Crystal & Case & Theory & Remark & Result \\
\hline
O vacancy near the interface of Hf0.5Zr0.5O2 on SiO2 on Si(001) & interface 2, first SiO2/Hf0.5Zr0.5O2 contact, 0.1 Å inside a-Hf0.5Zr0.5O2 & r2SCAN & one site in one model; one charge is only metastable; the glass itself may hold the carrier; the defect moves or rebonds away from this site; includes a wider rearrangement of the stack; a lower structure may be missing; the same calculation in HSE06 missed its lab check & transition level above valence band of Si (+2/+1) 0.87 eV \\
gas-phase conversion of RhF6 to Rh(OOH)F5 via protonolysis by H2O2 with release of HF & - & ωB97X-D3(BJ) & spin-contaminated; a ground state's spin is unsure; a species has a lower, rearranged form & reaction entropy at 298 K and 1 bar 8.1 J/(mol K); zero-point contribution to the reaction enthalpy -6.4 kJ/mol \\